First-principles data

1. Rb2MnZr3O8 (R3m): r²SCAN+U shifted to the HSE06 gap long-wavelength index of refraction 1.81, ε∞ 3.26, 589 nm refractive index 1.84, birefringence in the long-wavelength limit 0.138, double refraction for 589 nm light 0.150, reciprocal dispersive power 36
2. Tl2FeCl4 (P21): r²SCAN+U+rVV10 shifted to the HSE06 gap long-wavelength index of refraction 1.96, ε∞ 3.83, 589 nm refractive index 2.01, birefringence in the long-wavelength limit 0.067, double refraction for 589 nm light 0.075, reciprocal dispersive power 23